First-principles data

harmonic transition-state theory on RPBE//rev-vdW-DF2 gives the surface reaction CFO_ads → CO_ads + F_ads on single-crystal Ir(100) a log10 of the forward rate constant in s⁻¹ (200 °C) of 10.2, a log10 of the forward rate constant in s⁻¹ (300 °C) of 10.7, a log10 of the forward rate constant in s⁻¹ (400 °C) of 11.1 and a log10 of the backward rate constant in s⁻¹ (300 °C, per site at unit coverages) of 2.4.
r2SCAN meta-GGA gives an interstitial Ag atom in amorphous SiOC with 9% C and no H (charge state +1, averaged over the lowest-energy site in each cell) (remark: the glass is a bond-switching model) a Bader charge of Ag of 0.76 e and a net spin moment of 0.0 μB.
rev-vdW-DF2 gives the elementary step SiH2Cl2* → SiH2Cl* + Cl* on NbSi2(10-12) (Si termination) with CH3O pre-adsorbed at 7.8 per nm² (in-plane cell area 1.53 nm²) (remark: not checked against measurements; the surface itself rearranges; an adsorbed state may be short-lived; it may split as it lands; the layer rearranges into a higher form than its reference, and a lower one may exist) a reaction energy (each species adsorbed separately) of 0.33 eV.
r2SCAN+rVV10//rev-vdW-DF2 gives the reaction SiH3CH3* → SiH2CH3* + H* on Co/Si-terminated CoSi(100) precovered with 8.5 Cl per nm² (1.17 nm² cell) (remark: the same calculation in rev-vdW-DF2 missed its lab check on clean surfaces' barriers; the surface itself rearranges; the energy of spin polarization is rev-vdW-DF2's; the slab's lower magnetic state isn't used; it binds differently on the clean surface) an energy of the transition state less that on the clean surface, both relative to the gas of 1.86 eV.
HSE06 hybrid DFT predicts that an interfacial N dangling bond backed by two Si and one Ga, with H added, in Si3N4 on the polar faces of Al0.25Ga0.75N (interface 1, a-Si3N4 on the metal face of Al0.25Ga0.75N(0001), 1.1 Å into the Si3N4) (remark: one site in one model) has a net spin moment (charge state 0) of 0.00 μB.
HSE06 ΔSCF gives an Al atom (bonded to 3 O at 1.84 to 1.85 Å; 1.8 Å from the defect's centre; at the interface) at an O vacancy (charge 0; 0.5 Å into the amorphous HfO2 from the interface) in a stack of a-HfO2 on a-Al2O3 (remark: atoms' shifts narrowly missed their lab check; one small model of the interface; the frozen core made Al's shifts 12% off in test molecules) a core-level Al 2p binding-energy shift (relative to the mean line inside the amorphous Al2O3 without the defect) of -0.71 eV.
r2SCAN+rVV10 gives the reaction Zn-O + H2 → Zn-H + H-O of one molecule with one Zn-O bond in glassy Zn2SiO4 (one typical site with d(Zn–O) = 1.94 Å, CN(attacked Zn) = 4 O, CN(leaving O) = 1 Si + 2 Zn, angles at O = 101° and 134° to this bond) (remark: this method missed its lab check on reaction energies; a learned potential made the glass; other bonds change too; the search is unsure in glasses with a metal; reducing the cations instead may be far more favourable) a free energy of reaction (each gas at 1 bar, 25 °C) of 1.93 eV, a free energy of reaction (each gas at 1 bar, 400 °C) of 2.43 eV and a free energy of reaction (each gas at 1 bar, 900 °C) of 3.11 eV.
r2SCAN-D4//ωB97X-D3(BJ) gives the gas-phase dissociation W(CO)4(py) → W(CO)3(py) + CO (py: pyridine) (remark: not checked against measurements) a bond dissociation energy at 0 K of 2.00 eV.